DFT results

| compound | space group | case | functional | remark | result | experimental value |
|---|---|---|---|---|---|---|
| Pd2Si | P31m | neutral Si-on-Pd antisite (4-fold site), 27-atom cell | PBEsol | - | density of states within about 0.4 eV of the Fermi level 0.231 states/eV per atom | - |
| WC-type niobium(III) nitride | #187 | (11-20) surface, 8.9 Å film | PBE | - | surface energy 2.86 J/m² | - |
| NiMo | #123 | (110) surface, 9.2 Å film | PBEsol | - | density of states within about 0.2 eV of the Fermi level 1.021 states/eV per atom | - |
| Cd2Cu3Co3N2 | #115 | Mn(Cu) (site 2 of 2), 8.33% Mn | PBE | - | lattice constant a 3.890 Å; lattice constant c 7.873 Å; mean distance from the doped site to its 2 nearest neighbours 1.912 Å; change in volume per atom 0.114 % | - |
| PbSe | - | (110) film, about 13 Å thick, with Sn for the outermost Pb | HSE06@PBE | - | ionization potential 5.30 eV | - |
| CoFe | #187 | (11-20) surface, 7.3 Å film | SevenNet-l3i5 (machine-learned potential) | - | surface energy 3.02 J/m² | - |
| Zn2SSe | #26 | (010) surface, 6.8 Å film | LDA | - | ionization potential 5.94 eV | - |
| Ta2NbSi6 | C222 | (001) surface, 6.6 Å film | vdW-DF-C09 | - | density of states within about 0.2 eV of the Fermi level 0.854 states/eV per atom | - |
| MgO | Fm-3m | (001) surface, 8.4 Å film | HSE06@PBE | - | calculated band gap 5.16 eV | bulk MgO (Fm-3m): band gap 7.77 eV |
| Ge4STeSe2 | #6 | - | rVV10 | - | calculated widest gap near the Fermi level 0.761 eV; calculated gap between filled and empty levels 0.761 eV | - |
| zincblende magnesium selenide | - | (110) surface, 12.6 Å film | PBEsol+D3 | doubtful: it includes the strain energy of another functional's geometry | surface energy 0.70 J/m² | - |
| SiGe3As4O2 | P1 | - | HSE06 | doubtful: it includes the strain energy of another functional's geometry | energy of mixing from Si2As2O and Ge2As2O in the Cmc21 structure -3.364 meV/atom | - |
| Ta2HfC3 | #71 | (010) surface, 9.0 Å film | PBEsol | - | calculated band gap 0.00 eV | - |
| Ti3SnS8 | - | sheet | PBEsol | - | work function 6.15 eV | - |
| marcasite-type iron diphosphide | - | (010) surface, 11.3 Å film | PBE | doubtful | surface energy 1.69 J/m² | - |
| Hf3S4Se2 | #12 | nanosheet, 1 layer | LDA | - | ionization potential 6.01 eV | - |
| CoFe3 | #123 | - | PBEsol | - | density of states within about 0.4 eV of the Fermi level 0.736 states/eV per atom; spin polarisation near the Fermi level 4.60 %; largest spin moment on one atom 2.517 μB | - |
| AgZr | #166 | neutral V(Zr), 32-atom cell, Zr-rich | PBEsol | - | formation energy 1.67 eV | - |
| Ge2SeTe | #8 | (010) surface, 10.1 Å film | r2SCAN | - | electron affinity 4.12 eV | - |
| Al2AsN | #115 | - | PBEsol | - | volume 15.6 Å³ per atom | - |
| high tridymite (silicon(IV) oxide) | - | - | PBEsol+D3(BJ) | doubtful: it includes the strain energy of another functional's geometry | formation energy -2.64 eV per atom | SiO2 (crII): formation enthalpy -910.7 kJ/mol (298.15 K) |
| molybdomenite (lead(II) selenite) | - | nanosheet, 1 layer | rev-vdW-DF2 | - | mean distance to the nearest neighbour 1.848 Å; height between the outermost atoms 2.684 Å; lattice constant a 5.899 Å; lattice constant b 6.760 Å | - |
| Al5In2AsSb4P2 | #8 | - | LDA | - | mean electron effective mass 0.09 electron masses | - |
| α-PbO2-type germanium(IV) oxide | - | (100) surface, 6.6 Å film | HSE06@PBE | - | ionization potential 9.77 eV | - |
| B2NP | #156 | neutral V(P), 36-atom cell | PBE | - | net spin moment of the cell 1 μB; largest spin moment on one atom 0.837 μB | - |
| InAlAsSb | R3m | Si substituting for As, 25% Si | r2SCAN | - | density of states within about 0.4 eV of the Fermi level 0.434 states/eV per atom | - |
| Cu2SrSb2 | #129 | (100) surface, 4.5 Å film | r2SCAN | - | work function 3.93 eV | - |
| ZrO2 | P42/nmc | (100) surface, 7.1 Å film | rigid-ion Morse (force field) | doubtful | surface energy 2.43 J/m² | ZrO2 (tetragonal, P42/nmc): mean surface energy 0.9 J/m² (powder, nanostructure, surface enthalpy, nanocrystalline, area from XRD crystallite size, oxide melt solution calorimetry) |
| TiHfN2Cl2 | #25 | - | LDA | doubtful | mean electron effective mass 0.45 electron masses | - |
| AlGaAsSb | #156 | (11-20) surface, 6.3 Å film | HSE06 | - | calculated band gap 1.08 eV | - |
| Mo2W | #139 | (110) surface, 8.9 Å film | PBEsol | - | work function 4.79 eV | - |
| Ti2ZrHfO8 | #3 | - | PBE | - | highest zone-centre vibration of the computed cell 776.0 cm⁻¹; energy of mixing from ZrTiO4 and HfTiO4 in the Pnc2 structure 0.415 meV/atom | - |